Computed values

Q: What does PBEsol give for KLiSe [P4/nmm, no. 129] (+1.5% biaxial strain in the (110) plane)?
A: The elastic strain energy is 1.436 meV/atom and the average in-plane stress (σxx + σyy)/2 (tensile > 0) is 0.811 GPa.

Task: estimate the r²SCAN result for SnSi3 [P3m1, no. 156] (-0.8% biaxial strain in the (0001) plane).
Answer: elastic strain energy 1.749 meV/atom and average in-plane stress (σxx + σyy)/2 (tensile > 0) -1.521 GPa

Task: estimate the PBE+D3 result for BaMg2Sb2 [P-3m1, no. 164] (+1.6% biaxial strain in the (0001) plane).
Answer: elastic strain energy 4.192 meV/atom and average in-plane stress (σxx + σyy)/2 (tensile > 0) 1.248 GPa

Q: What does bond-order (force field) give for wurtzite ZnTe (+1.6% uniaxial strain along [0001])?
A: The elastic strain energy is 1.509 meV/atom and the uniaxial stress σ (positive in tension) is 1.103 GPa.

Task: estimate the PBEsol result for InAl2NAs2 [I-4m2, no. 119] (+2% biaxial strain in the (001) plane).
Answer: elastic strain energy 5.936 meV/atom and average in-plane stress (σxx + σyy)/2 (tensile > 0) 2.542 GPa

Task: estimate the SevenNet-0 (machine-learned potential) result for beta-brass (CuZn) [Pm-3m, no. 221] (-1% biaxial strain in the (111) plane).
Answer: elastic strain energy 1.318 meV/atom and average in-plane stress (σxx + σyy)/2 (tensile > 0) -1.649 GPa

Task: estimate the MS2 result for Ca3BN3 [P4/mmm, no. 123] (-3.6% biaxial strain in the (001) plane).
Answer: elastic strain energy 26.69 meV/atom and average in-plane stress (σxx + σyy)/2 (tensile > 0) -8.257 GPa

Q: What does r²SCAN give for hcp Mg (+1.5% biaxial strain in the (0001) plane) (remark: doubtful)?
A: The elastic strain energy is 3.244 meV/atom.

Q: What does PET-MAD-S 1.6+D3(BJ) (machine-learned potential) give for InAlPAs [P3m1] (-0.75% biaxial strain in the (0001) plane)?
A: The elastic strain energy is 1.308 meV/atom and the average in-plane stress (σxx + σyy)/2 (tensile > 0) is -1.181 GPa.

Q: What does GFN1-xTB (tight binding) give for zinc-blende AlP [F-43m, no. 216] (+1% biaxial strain in the (001) plane)?
A: The elastic strain energy is 1.328 meV/atom and the average in-plane stress (σxx + σyy)/2 (tensile > 0) is 0.956 GPa.

Task: estimate the PBEsol result for TiCd [P4/nmm, no. 129] (+1% biaxial strain in the (001) plane) (remark: doubtful).
Answer: elastic strain energy 1.669 meV/atom

Task: estimate the PBE+D3(BJ) result for Ge3Si [P3m1, no. 156] (-4.5% biaxial strain in the (0001) plane, other dimensions held).
Answer: elastic strain energy 59.68 meV/atom and average in-plane stress (σxx + σyy)/2 (tensile > 0) -10.61 GPa